Al24 Ge5 O48 Tc1 (P2/m) by r2SCAN → E_f -2.94 eV/atom
Sc2TeSe2 (Fddd) by r²SCAN+rVV10 → E_f -1.78 eV/atom
Cu3 O12 Ru4 (Im-3) by r2SCAN → E_f -1.02 eV/atom
Si5 Te2 Ti9 (P2_1/c) by PBEsol → E_f -0.82 eV/atom